Q: What does DFT (r2SCAN) give for RbScSe2 in R-3m?
A: The electron band mass is 0.68 mₑ.

Q: What does DFT (LDA) give for SiSbTe3 in R-3?
A: The electron band mass is 0.10 mₑ.